DFT results

According to CCSD(T)//ωB97X-D3(BJ), the gas-phase dissociative ionization e⁻ + InMe2I → InMeI⁺ + CH3 + 2 e⁻ (remark: not checked against measurements) has a thermochemical threshold at 0 K of 9.30 eV.
At the B2GP-PLYP-D3(BJ)//ωB97X-D3(BJ) level, the gas-phase dissociative ionization e⁻ + Ga(O)Me → GaO⁺ + CH3 + 2 e⁻ (remark: not checked against measurements) shows a thermochemical threshold at 0 K of 12.95 eV.
At the ωB97M-V//ωB97X-D3(BJ) level, the gas-phase ion-pair formation e⁻ + MeOH → OCH3⁺ (rearranged) + H⁻ + e⁻ (parent molecule: methanol) (remark: not checked against measurements) shows a thermochemical threshold at 0 K of 10.76 eV.
At the PBE0-D3(BJ)//ωB97X-D3(BJ) level, the H⁻ + HfH2Cl⁺ ion-pair channel of gas-phase HfH3Cl under electron impact (remark: not checked against measurements) shows a thermochemical threshold at 0 K of 10.03 eV.
At the PBE0-D3(BJ)//ωB97X-D3(BJ) level, the OH⁻ + I dissociation channel of electron attachment to an isolated HOI molecule (remark: not checked against measurements) shows a thermochemical threshold at 0 K of 0.37 eV.
According to PBE0-D3(BJ)//ωB97X-D3(BJ), electron ionization of gaseous CaCl with loss of a neutral chlorine atom to leave Ca⁺ + 2e⁻ (remark: not checked against measurements) has a thermochemical threshold at 0 K of 10.31 eV.
At the r²SCAN-D4//ωB97X-D3(BJ) level, the gas-phase dissociative electron attachment e⁻ + Si(vinyl)4 → Si(vinyl)3 + C2H3⁻ (remark: not checked against measurements) shows a thermochemical threshold at 0 K of 3.16 eV.
According to B2GP-PLYP-D3(BJ)//ωB97X-D3(BJ), the gas-phase dissociative ionization e⁻ + Ru(Me-amd)2 → Ru(Me-amd)⁺ + Me-amd + 2 e⁻ (Me-amd: N,N'-dimethylacetamidinato) (remark: not checked against measurements) has a thermochemical threshold at 0 K of 10.41 eV.
According to B2GP-PLYP-D3(BJ)//ωB97X-D3(BJ), the gas-phase dissociative ionization e⁻ + AsHPh → AsH + Ph⁺ + 2 e⁻ (remark: not checked against measurements) has a thermochemical threshold at 0 K of 11.24 eV.
At the B2GP-PLYP-D3(BJ)//ωB97X-D3(BJ) level, the gas-phase dissociative ionization e⁻ + SiH(NMe2) → Si(NMe2) + H⁺ + 2 e⁻ (remark: not checked against measurements) shows a thermochemical threshold at 0 K of 16.70 eV.
According to ωB97M-V//ωB97X-D3(BJ), the gas-phase dissociative ionization e⁻ + Mn(iPr-amd) → Mn + iPr-amd⁺ (rearranged) + 2 e⁻ (iPr-amd: N,N'-diisopropylacetamidinato) (remark: not checked against measurements) has a thermochemical threshold at 0 K of 8.06 eV.
According to B2GP-PLYP-D3(BJ)//ωB97X-D3(BJ), the gas-phase dissociative ionization e⁻ + Nb(O)Me → NbMe + O⁺ + 2 e⁻ (remark: not checked against measurements) has a thermochemical threshold at 0 K of 21.45 eV.
At the B2GP-PLYP-D3(BJ)//ωB97X-D3(BJ) level, the gas-phase dissociative ionization e⁻ + Si(OMe)3(OCH2CF3) → Si(OMe)3⁺ + OCH2CF3 + 2 e⁻ (remark: not checked against measurements) shows a thermochemical threshold at 0 K of 11.41 eV.
At the ωB97M-V//ωB97X-D3(BJ) level, the gas-phase dissociative ionization e⁻ + HMe-amd → CH3NC(CH3)NH + CH3⁺ + 2 e⁻ (parent molecule: N,N'-dimethylacetamidine) shows a thermochemical threshold at 0 K of 13.09 eV.
At the PBE0-D3(BJ)//ωB97X-D3(BJ) level, the gas-phase ion-pair formation e⁻ + ZnCpCl → ZnCp⁺ + Cl⁻ + e⁻ (remark: not checked against measurements) shows a thermochemical threshold at 0 K of 8.35 eV.
At the PBE0-D3(BJ)//ωB97X-D3(BJ) level, the gas-phase dissociative ionization e⁻ + AlH(OMe) → AlH + OCH3⁺ (rearranged) + 2 e⁻ (remark: not checked against measurements) shows a thermochemical threshold at 0 K of 10.74 eV.